Computed values

ZrPoO (space group P4/nmm) by r2SCAN+rVV10 => Bader volume averaged over Zr sites 12.5 Å3, Bader volume averaged over Po sites 39.6 Å3, Bader volume averaged over O sites 11.1 Å3
HgLaKSe3 (space group Cmcm) by r2SCAN+rVV10 => Bader volume averaged over K sites 22.1 Å3, Bader volume averaged over La sites 21.7 Å3, Bader volume averaged over Hg sites 24.9 Å3, Bader volume averaged over Se sites 37.1 Å3
Nb3CS3 (space group P21/m) by DFT (r2SCAN) => Bader volume averaged over Nb sites 12.3 Å3, Bader volume averaged over C sites 11.7 Å3, Bader volume averaged over S sites 22.0 Å3
FeMnCsCl6 (space group P312) by r2SCAN+U+rVV10 => Bader volume averaged over Cs sites 38.6 Å3, Bader volume averaged over Mn sites 11.2 Å3, Bader volume averaged over Fe sites 9.2 Å3, Bader volume averaged over Cl sites 31.0 Å3
InKF3 (space group C2/m) by DFT (r2SCAN) => Bader volume averaged over K sites 20.1 Å3, Bader volume averaged over In sites 16.4 Å3, Bader volume averaged over F sites 16.3 Å3
TlRuAcH6 (space group P3m1) by DFT (r2SCAN) => Bader volume averaged over Ac sites 23.4 Å3, Bader volume averaged over Ru sites 16.6 Å3, Bader volume averaged over Tl sites 24.0 Å3, Bader volume averaged over H sites 6.8 Å3
K3TeI7 (space group Cm) by r2SCAN+rVV10 => Bader volume averaged over K sites 23.8 Å3, Bader volume averaged over Te sites 24.6 Å3, Bader volume averaged over I sites 52.8 Å3
Ni4MgAs2 (space group P42/mnm) by DFT (r2SCAN) => Bader volume averaged over Mg sites 6.0 Å3, Bader volume averaged over Ni sites 12.3 Å3, Bader volume averaged over As sites 19.0 Å3
Ga4V3Hf2 (space group P21/c) by DFT (r2SCAN) => Bader volume averaged over Hf sites 15.5 Å3, Bader volume averaged over V sites 12.4 Å3, Bader volume averaged over Ga sites 19.4 Å3
PdRhHfMg (space group F-43m) by DFT (r2SCAN) => Bader volume averaged over Mg sites 5.3 Å3, Bader volume averaged over Hf sites 13.4 Å3, Bader volume averaged over Rh sites 24.2 Å3, Bader volume averaged over Pd sites 22.7 Å3
Sc3Ru4Sn (space group R-3m) by DFT (r2SCAN) => Bader volume averaged over Sc sites 9.9 Å3, Bader volume averaged over Ru sites 21.0 Å3, Bader volume averaged over Sn sites 16.7 Å3
C4H14F5InN2 (space group Ibam) by r2SCAN+rVV10 => Bader volume averaged over N sites 12.1 Å3, Bader volume averaged over H sites 4.8 Å3, Bader volume averaged over In sites 11.1 Å3, Bader volume averaged over C sites 8.2 Å3, Bader volume averaged over F sites 16.2 Å3
Hf4Sc2C3S3 (space group C2/c) by DFT (r2SCAN) => Bader volume averaged over Sc sites 9.7 Å3, Bader volume averaged over Hf sites 12.3 Å3, Bader volume averaged over C sites 15.5 Å3, Bader volume averaged over S sites 21.5 Å3
AgCu2Ca2 (space group P4/mbm) by DFT (r2SCAN) => Bader volume averaged over Ca sites 14.5 Å3, Bader volume averaged over Cu sites 23.8 Å3, Bader volume averaged over Ag sites 30.5 Å3
Mg5Pd2ZnIn2 (space group P4/mbm) by DFT (r2SCAN) => Bader volume averaged over Mg sites 7.5 Å3, Bader volume averaged over Pd sites 31.6 Å3, Bader volume averaged over Zn sites 34.8 Å3, Bader volume averaged over In sites 29.9 Å3
SnHgAg2Te3S (space group Cm) by r2SCAN+rVV10 => Bader volume averaged over Ag sites 24.2 Å3, Bader volume averaged over Hg sites 28.9 Å3, Bader volume averaged over Sn sites 24.5 Å3, Bader volume averaged over Te sites 38.5 Å3, Bader volume averaged over S sites 27.7 Å3
CrSbSe3 (space group P21/m) by r2SCAN+rVV10 => Bader volume averaged over Cr sites 11.3 Å3, Bader volume averaged over Sb sites 22.0 Å3, Bader volume averaged over Se sites 29.3 Å3
Ga2Li3 (space group R-3m) by DFT (r2SCAN) => Bader volume averaged over Li sites 3.7 Å3, Bader volume averaged over Ga sites 31.6 Å3
Mo4W3Nb (space group Pmmm) by DFT (r2SCAN) => Bader volume averaged over Nb sites 14.1 Å3, Bader volume averaged over W sites 16.9 Å3, Bader volume averaged over Mo sites 15.8 Å3
Ni4SrC (space group P6/mmm) by DFT (r2SCAN) => Bader volume averaged over Sr sites 15.8 Å3, Bader volume averaged over Ni sites 12.9 Å3, Bader volume averaged over C sites 8.6 Å3
PaK3F7 (space group Cm) by DFT (r2SCAN) => Bader volume averaged over K sites 19.6 Å3, Bader volume averaged over Pa sites 17.8 Å3, Bader volume averaged over F sites 17.2 Å3
VAmO4 (space group Fddd) by DFT (r2SCAN) => Bader volume averaged over Am sites 16.8 Å3, Bader volume averaged over V sites 7.5 Å3, Bader volume averaged over O sites 15.3 Å3
VMn2NaF8 (space group Cmmm) by r2SCAN+U => Bader volume averaged over Na sites 7.9 Å3, Bader volume averaged over Mn sites 10.2 Å3, Bader volume averaged over V sites 7.9 Å3, Bader volume averaged over F sites 14.9 Å3
Ni3AuSi6 (space group R-3m) by DFT (r2SCAN) => Bader volume averaged over Ni sites 13.1 Å3, Bader volume averaged over Au sites 21.4 Å3, Bader volume averaged over Si sites 12.7 Å3